DFT results

## SiSn (space group Fm-3m)
GGA-PBE results
density of states within about 0.2 eV of the Fermi energy: 0.546 states/eV per atom
mean magnitude of the group velocity on the Fermi surface: 12.74 10⁵ m/s

## copper germanide (space group P-6m2, hexagonal)
RPBE results
density of states within about 0.2 eV of the Fermi energy: 0.313 states/eV per atom

## Ti4C3N (space group Pm-3m, cubic), at the lattice parameters of Hf4C3N
GGA-PBE results
density of states within about 0.2 eV of the Fermi energy: 0.288 states/eV per atom
Voigt–Reuss–Hill shear modulus: 96.60 GPa
polycrystalline Young's modulus (Hill): 216.7 GPa
stiffness matrix element C11: 166.5 GPa
stiffness matrix element C12: 59.94 GPa
stiffness matrix element C44: 143.8 GPa

## ordered CuGa1.5Al1.5 (space group P-4m2, tetragonal)
GGA-PBEsol results
density of states within about 0.2 eV of the Fermi energy: 0.325 states/eV per atom

## GeIn2Te4, two-dimensional structure, biaxial in-plane strain ε = +1.5%
LDA results
density of states within about 0.2 eV of the Fermi energy: 0.240 states/eV per atom

## Ru4HgPb (space group P-6m2, hexagonal)
GGA-PBE results
density of states within about 0.2 eV of the Fermi energy: 1.192 states/eV per atom
spin polarization P close to the Fermi level: -14.91 %
highest spin moment of any atom: 0.855 Bohr magnetons

## Mn3FePd3Ni (space group Imm2, orthorhombic), +3% strain along [100], no Poisson relaxation
r²SCAN results
remark: not the ground state
density of states within about 0.2 eV of the Fermi energy: 0.484 states/eV per atom
spin polarization P close to the Fermi level: -44.38 %
highest spin moment of any atom: 3.999 Bohr magnetons

## Ti2CuAl (space group Cmmm, orthorhombic), +2.4% strain applied along the [100] axis
r²SCAN results
density of states within about 0.2 eV of the Fermi energy: 0.987 states/eV per atom
mean magnitude of the group velocity on the Fermi surface: 3.013 10⁵ m/s
total energy per atom referenced to zero strain: 2.776 meV per atom
uniaxial tensile stress (negative in compression): 2.369 GPa

## Pt2GaBi (space group Pmmn), -3% biaxial strain in the (001) plane, other dimensions held
rev-vdW-DF2 results
density of states within about 0.2 eV of the Fermi energy: 0.393 states/eV per atom
total energy per atom referenced to zero strain: 37.48 meV per atom
⟨σ_∥⟩ (tension positive): -10.37 GPa

## TaSn2S3Se3 (space group P3m1, trigonal), at 1.5 gigapascals
LDA results
density of states within about 0.2 eV of the Fermi energy: 0.224 states/eV per atom

## CdGeSe3, two-dimensional structure
GGA-PBEsol results
density of states within about 0.2 eV of the Fermi energy: 0.433 states/eV per atom

## A15 trichromium silicide, ε_biax = -3.6% in the (111) plane
GGA-PBE results
density of states within about 0.2 eV of the Fermi energy: 0.681 states/eV per atom
total energy per atom referenced to zero strain: 51.18 meV per atom
⟨σ_∥⟩ (tension positive): -20.09 GPa

## TiSTe (space group P-3m1)
PBE+D3(BJ) results
density of states within about 0.2 eV of the Fermi energy: 0.571 states/eV per atom

## rock salt zirconium nitride (space group Fm-3m, cubic), at 2 gigapascals
GGA-PBE results
density of states within about 0.2 eV of the Fermi energy: 0.325 states/eV per atom
mean magnitude of the group velocity on the Fermi surface: 10.36 10⁵ m/s

## TiGeSi (space group Fdd2, orthorhombic), +1.5% strain along [010], no Poisson relaxation
GGA-PBEsol results
density of states within about 0.2 eV of the Fermi energy: 0.378 states/eV per atom
total energy per atom referenced to zero strain: 3.963 meV per atom
uniaxial tensile stress (negative in compression): 5.502 GPa

## CoNiSi (space group F-43m, cubic)
LDA (VWN) results
density of states within about 0.2 eV of the Fermi energy: 1.551 states/eV per atom
mean magnitude of the group velocity on the Fermi surface: 1.985 10⁵ m/s
spin polarization P close to the Fermi level: -56.63 %
highest spin moment of any atom: 0.811 Bohr magnetons